First-principles data

compound  case  functional  remark  result
amorphous phase of In-Ga-Zn-O with 2:1:2 cation stoichiometry  O atom (neighbours Ga at 1.80 Å (which has 4 O), In at 2.11 Å (5 O), In at 2.17 Å (5 O); 1.6 Å from the defect) at an O vacancy (charge +2; the missing O was bonded to 2 In, 1 Ga and 1 Zn; nearest metals Zn at 2.0 Å, Ga at 2.4 Å, In at 2.4 Å, In at 2.4 Å and Zn at 3.2 Å)  r²SCAN with half a core hole  such values missed their lab check; a learned potential made the glass; includes a lasting rearrangement of the glass  shift in the O K-edge absorption threshold with respect to the same atom without the defect 0.03 eV; O K-edge XAS centroid shift vs. the same atom in the defect-free structure -0.12 eV
amorphous InGaZnO4 of low density (5.24 g/cm³)  O atom (of a hydroxyl; neighbours Zn at 2.03 Å (which has 4 O), Zn at 2.11 Å (4 O), Zn at 2.12 Å (4 O); H at 0.971 Å; 0.97 Å from the defect) at interstitial H (charge +1; as a hydroxyl; nearest metals Zn at 2.5 Å, Zn at 2.6 Å, Zn at 2.6 Å, In at 2.7 Å and In at 3.2 Å)  r²SCAN with a full core hole  such values missed their lab check; a learned potential made the glass; includes a lasting rearrangement of the glass  shift in the O K-edge absorption threshold with respect to the same atom without the defect 1.75 eV; O K-edge XAS centroid shift vs. the same atom in the defect-free structure 0.79 eV
amorphous phase of In-Ga-Zn-O with 4:1:1 cation stoichiometry  O atom (of those within 4 Å) whose 1s level changes most at an O vacancy (charge +2)  r²SCAN with a full core hole  such values missed their lab check; a learned potential made the glass; some sites include a lasting rearrangement of the glass  mean shift of the O K-edge absorption onset for the 3 sites coordinated by 2 In and 1 Ga, relative to the same atom in the defect-free structure -0.33 eV; shift of the onset of the O K-edge absorption (relative to the same atom without the defect, mean over the 3 sites where it's bonded to 2 In, 1 Ga and 1 Zn) -0.36 eV; shift of the onset of the O K-edge absorption (relative to the same atom without the defect, mean over the 3 sites where it's bonded to 3 In) -0.17 eV; O K-edge absorption centroid shift relative to the same atom without the defect, averaged over 16 sites -0.07 eV; defect-induced shift of the O K-edge XAS centroid for the same atom (lowest of 16 sites) -0.41 eV; shift in the centre of gravity of the O K-edge absorption with respect to the same atom in the absence of the defect, maximum across 16 sites 0.75 eV
amorphous oxide of In and Ga in the atomic ratio 1:1  O atom (of a hydroxyl; neighbours Ga at 1.90 Å (which has 4 O), In at 2.28 Å (6 O), In at 2.56 Å (7 O); H at 0.979 Å; 0.98 Å from the defect) at interstitial H (charge +1; as a hydroxyl; nearest metals Ga at 2.4 Å, In at 2.7 Å, Ga at 3.0 Å, Ga at 3.0 Å and In at 3.1 Å)  r²SCAN with half a core hole  such values missed their lab check; a learned potential made the glass  shift in the O K-edge absorption threshold with respect to the same atom without the defect 2.16 eV; O K-edge XAS centroid shift vs. the same atom in the defect-free structure 1.81 eV
amorphous In-Ga-Zn oxide (In:Ga:Zn = 1:2:1)  O atom (neighbours Ga at 1.87 Å (which has 4 O), In at 2.11 Å (5 O), In at 2.22 Å (6 O), In at 2.58 Å (4 O); 2.07 Å from the defect) at an O vacancy (charge 0; the missing O was bonded to 3 In and 1 Ga; nearest metals In at 1.3 Å, Ga at 2.0 Å, In at 2.4 Å, In at 2.5 Å and Zn at 3.1 Å)  LAK with a full core hole on r²SCAN geometries  such values missed their lab check; a learned potential made the glass  shift in the O K-edge absorption threshold with respect to the same atom without the defect -0.08 eV; O K-edge XAS centroid shift vs. the same atom in the defect-free structure 0.13 eV
amorphous oxide of In and Zn in the atomic ratio 1:3  O atom (neighbours Zn at 1.95 Å (which has 4 O), Zn at 2.07 Å (4 O), Zn at 2.08 Å (4 O), In at 2.11 Å (5 O); 2.44 Å from the defect) at an O vacancy (charge 0; the missing O was bonded to 3 In and 1 Zn; nearest metals In at 2.0 Å, In at 2.0 Å, In at 2.7 Å, Zn at 2.7 Å and Zn at 2.9 Å)  LAK with a full core hole on r²SCAN geometries  such values missed their lab check; a learned potential made the glass; it may ionize in a larger cell  shift in the O K-edge absorption threshold with respect to the same atom without the defect -0.12 eV; O K-edge XAS centroid shift vs. the same atom in the defect-free structure -0.34 eV
am-In$_2$O$_3$  O atom (neighbours In at 2.06 Å (which has 4 O), In at 2.21 Å (4 O), In at 2.24 Å (5 O); 2.84 Å from the defect) at an O vacancy (charge 0; the missing O was bonded to 3 In; nearest metals In at 1.7 Å, In at 2.0 Å, In at 2.6 Å, In at 3.8 Å and In at 3.8 Å)  LAK with a full core hole on r²SCAN geometries  such values missed their lab check; a learned potential made the glass; it may ionize in a larger cell  shift in the O K-edge absorption threshold with respect to the same atom without the defect -0.83 eV; O K-edge XAS centroid shift vs. the same atom in the defect-free structure 0.06 eV
amorphous phase of In-Ga-Zn-O with 5:1:3 cation stoichiometry  O atom (neighbours Zn at 1.84 Å (which has 3 O), Zn at 2.01 Å (5 O), In at 2.18 Å (6 O), In at 2.22 Å (6 O); 3.13 Å from the defect) at an O vacancy (charge +2; the missing O was bonded to 1 Ga and 2 Zn; nearest metals Zn at 2.4 Å, Zn at 2.5 Å, Ga at 2.7 Å, In at 2.9 Å and Ga at 3.4 Å)  LAK with a full core hole on r²SCAN geometries  such values missed their lab check; a learned potential made the glass  shift in the O K-edge absorption threshold with respect to the same atom without the defect -0.97 eV; O K-edge XAS centroid shift vs. the same atom in the defect-free structure 0.07 eV